Simulation summary

With HSE06 (VASP, on relaxed structures), we obtain for carbon moving from the NH-substituted O site past Si⁴⁺ to O at the interface between Si(001) and SiO$_{2}$ (model A, Si–O–Si angles of 148° and 148° around site 28) a net energy change on hopping of 0.930 eV and a migration energy barrier of 2.76 eV.

Calculations on Pt hopping along O-Si⁴⁺-CH2(for O) at a Si(110)/SiO2 interface, model G (around 37: Si-O-Si 158° and 150°) at -0.1% strain with r2SCAN (CP2K, relaxed, arrangements: 3, test path: True) yield a net energy change on hopping of -0.612 eV and a migration energy barrier of 0.519 eV.

With r2SCAN (CP2K, on a learned potential's structure), we obtain for Pb hopping along Ge(for Si¹⁺)-Si¹⁺-O at a Si(110)/SiO2 interface, model D (entry 51: Si-Si 2.46 Å, Si-O-Si 149°) at +3.0% strain a net energy change on hopping of 0.06 eV and a migration energy barrier of 0.448 eV.

With HSE06 (CP2K, on relaxed structures), we obtain for O hopping along Ge(for Si⁴⁺)-CH2(for O)-Si⁴⁺ in amorphous SiO2 with an oxygen vacancy (across 37: Si-O-Si 147°) at -6.0% strain a net energy change on hopping of -0.961 eV and a migration energy barrier of 0.0047 eV.

Calculations on N hopping along Si¹⁺-B(for O)-Si³⁺ at a Si(001)/SiO2 interface, model B (across 31: Si-O-Si 167°) at +7.0% strain with HSE06 (CP2K, on relaxed structures) yield a net energy change on hopping of -0.767 eV and a migration energy barrier of 2.64 eV.

With PET-MAD (a learned potential), we obtain for P hopping along Si⁰-Si³⁺-O at a Si(110)/SiO2 interface, model A (entry 19: Si-Si 2.37 Å, Si-O-Si 139°) at +4.4% strain a net energy change on hopping of 2.84 eV and a migration energy barrier of 3.03 eV.

Calculations on nitrogen transfer across the O–Si(IV)–O unit at the Si(111)/SiO$_{2}$ boundary (model A, site 1, 117° and 117° Si–O–Si linkages) with HSE06 (CP2K, on relaxed structures, arrangements: 3, mesh: 1) yield a net energy change on hopping of -0.640 eV and a migration energy barrier of 1.73 eV.

With HSE06 (VASP, on a learned potential's structure), we obtain for S migration from O via Si⁴⁺ to S substituting for O in amorphous SiO$_{2}$ (model E, site 31, Si–O–Si angles 120° and 120°) a net energy change on hopping of -0.806 eV and a migration energy barrier of 1.30 eV.

With PET-MAD (a learned potential), we obtain for platinum diffusion via O–Si⁴⁺–O around site 18 in model G of the -0.1%-strained SiO$_{2}$/Si(110) interface (∠Si–O–Si = 137° and 153°) a net energy change on hopping of 1.34 eV and a migration energy barrier of 2.39 eV.

With PET-MAD (a learned potential), we obtain for Si migration along the Si⁰-Si³⁺-O path at the Si(001)/SiO$_{2}$ interface under +3.0% strain (model A, entry 1, Si-Si bond length 2.39 Å, Si-O-Si bond angle 118°) a net energy change on hopping of 1.45 eV and a migration energy barrier of 1.45 eV.

Calculations on Sn hopping along O-Si⁴⁺-O in amorphous SiO2, model G (around 77: Si-O-Si 133° and 142°) with PET-MAD (a learned potential) yield a net energy change on hopping of 0.160 eV and a migration energy barrier of 2.45 eV.

With PET-MAD (a learned potential), we obtain for B migration along O-Si⁴⁺-O at a thick rough Si(001)/SiO$_{2}$ interface under +2.0% strain (model C, around site 34, Si-O-Si angles 150° and 149°) a net energy change on hopping of -1.42 eV and a migration energy barrier of 1.67 eV.

With PET-MAD (a learned potential), we obtain for C hopping along CH2(for O)-Si⁴⁺-CH2(for O) at a Si(110)/SiO2 interface, model D (around 24: Si-O-Si 141° and 124°) a net energy change on hopping of 3.00 eV and a migration energy barrier of 4.52 eV.

Calculations on Sb hopping along Si²⁺-O-Si³⁺ at a rough Si(001)/SiO2 interface (across 30: Si-O-Si 171°) at +6.0% strain with PET-MAD (a learned potential) yield a net energy change on hopping of 0.154 eV and a migration energy barrier of 1.25 eV.

With HSE06 (VASP, on relaxed structures), we obtain for the O jump along Si⁰→Si²⁺→O at the SiO$_{2}$/Si(001) interface (structure A, entry no. 12, r(Si–Si) = 2.33 Å, θ(Si–O–Si) = 138°) a net energy change on hopping of 4.63 eV and a migration energy barrier of 5.35 eV.

With HSE06 (CP2K, on a learned potential's structure), we obtain for carbon transfer across the O–Si(IV)–O unit at the Si(001)/SiO$_{2}$ boundary (model A, site 30, 161° and 154° Si–O–Si linkages) a net energy change on hopping of -0.584 eV and a migration energy barrier of 1.08 eV.

Calculations on K hopping along Si⁰-Si²⁺-O at a Si(001)/SiO2 interface, model A (entry 12: Si-Si 2.33 Å, Si-O-Si 138°) with PET-MAD (a learned potential) yield a net energy change on hopping of -2.42 eV and a migration energy barrier of 0.0433 eV.

With PET-MAD (a learned potential), we obtain for P hopping along Si³⁺-NH(for O)-Si³⁺ at a Si(111)/SiO2 interface, model A (across 36: Si-O-Si 152°) a net energy change on hopping of -0.315 eV and a migration energy barrier of 1.12 eV.

With r2SCAN (CP2K, on a learned potential's structure), we obtain for Ge migration along the Si⁰–Si²⁺–O path at the Si(001)/SiO$_{2}$ interface under +0.6% strain (model A, entry 3, Si–Si distance 2.40 Å, Si–O–Si angle 126°) a net energy change on hopping of -0.0308 eV and a migration energy barrier of 0.797 eV.

With PET-MAD (a learned potential), we obtain for the Si⁰ → Si³⁺ → O diffusion pathway of Na at the rough Si(001)–SiO$_{2}$ boundary (entry 12, Si–Si = 2.27 Å, Si–O–Si = 135°) a net energy change on hopping of -1.45 eV and a migration energy barrier of 1.97 eV.

Calculations on an elementary O diffusion step along Si⁰→Si²⁺→CH$_{2}$ (CH$_{2}$-for-O substitution) at the interface of SiO$_{2}$ with (001)-oriented silicon (model A, entry 12, 2.33 Å Si–Si bond, 138° Si–O–Si angle) with HSE06 (VASP, on a learned potential's structure, mesh: 3) yield a net energy change on hopping of 1.23 eV and a migration energy barrier of 3.31 eV.

With PET-MAD (a learned potential), we obtain for O hopping along Pb(for Si⁰)-Si²⁺-CH2(for O) at a Si(111)/SiO2 interface, model C (entry 45: Si-Si 2.42 Å, Si-O-Si 139°) a net energy change on hopping of 1.19 eV and a migration energy barrier of 3.23 eV.

With hybrid DFT (HSE06), we obtain for S migration along the Sn–Te–Ge path at the Si(111)/SiO$_{2}$ interface, with Sn, Te and Ge replacing Si¹⁺, O and Si⁴⁺, respectively (model C, across 30, Si–O–Si angle 144°) a net energy change on hopping of -0.033 eV and a migration energy barrier of 0.779 eV.

With PET-MAD (a learned potential), we obtain for S hopping along Si⁴⁺-CH2(for O)-Ge(for Si⁴⁺) in amorphous SiO2, model B (across 1: Si-O-Si 114°) at -2.1% strain a net energy change on hopping of 0.0493 eV and a migration energy barrier of 3.07 eV.

With PET-MAD (a learned potential), we obtain for As hopping along Si⁰-Si³⁺-O at a Si(110)/SiO2 interface, model A (entry 43: Si-Si 2.37 Å, Si-O-Si 145°) at -1.2% strain a net energy change on hopping of 1.60 eV and a migration energy barrier of 2.15 eV.

With r2SCAN (VASP, on a learned potential's structure), we obtain for the O–Si⁴⁺–CH$_{2}$ migration path for phosphorus at the Si(111)–SiO$_{2}$ boundary (CH$_{2}$ in place of O, model A, site 37, θ(Si–O–Si) = 159° and 132°) a net energy change on hopping of 0.212 eV and a migration energy barrier of 3.40 eV.

With PET-MAD (a learned potential), we obtain for Si hopping along Si³⁺-O-C(for Si⁴⁺) at a Si(110)/SiO2 interface, model A (across 18: Si-O-Si 143°) a net energy change on hopping of -1.53 eV and a migration energy barrier of 0.865 eV.

With HSE06 (CP2K, on a learned potential's structure), we obtain for Cs hopping along NH(for O)-Si⁴⁺-O in amorphous SiO2, model A (around 116: Si-O-Si 154° and 141°) a net energy change on hopping of 1.34 eV and a migration energy barrier of 4.25 eV.

Calculations on B hopping along CH2(for O)-Si⁴⁺-O at a thick rough Si(001)/SiO2 interface, model C (around 15: Si-O-Si 134° and 142°) with charge +1 with PET-MAD (a learned potential) yield a net energy change on hopping of 0.428 eV and a migration energy barrier of 3.12 eV.

With r2SCAN (VASP, relaxed), we obtain for Se migration along Si⁴⁺-O-Si⁴⁺ in amorphous SiO$_{2}$ (model B, across site 16, Si-O-Si angle 130°) under -2.1% strain a net energy change on hopping of 0.064 eV and a migration energy barrier of 0.995 eV.

With r2SCAN (CP2K, relaxed, mesh: 1, spin orbit: False), we obtain for S migration along Si³⁺–O–Pt (Pt substituting for Si⁴⁺) at the Si(110)/SiO$_{2}$ interface under -0.1% strain (model C, across bridge 12, Si–O–Si angle 136°) a net energy change on hopping of -2.55 eV and a migration energy barrier of 0.429 eV.